First-principles data

HSE06 run on orthorhombic LaP5Y4 (Immm), (100) facet, 8.0 Å thick film finished: computed smallest direct gap = 0.444 eV
PBEsol run on orthorhombic O3SrTi (Imma), Sb dopant on a Ti site (Sb_Ti), 1-in-6 replacement finished: substitution energy = 6.18 eV
AM05 run on triclinic Al5O36Sc3Y16 (P1) (remark: doubtful: it includes the strain energy of another functional's geometry) finished: energy of mixing from Y4Al2O9 and Y4Sc2O9 in the P21/c structure = 13.94 meV/atom
PBEsol run on monoclinic As2Ga3Sb (P21), Si dopant on a Ga site (Si_Ga) (site 1 of 3), 1-in-12 replacement finished: lattice constant a = 4.163 Å, lattice constant b = 6.691 Å, lattice constant c = 10.78 Å, mean distance from the doped site to its 4 nearest neighbours = 2.429 Å, change in volume per atom = -0.051 %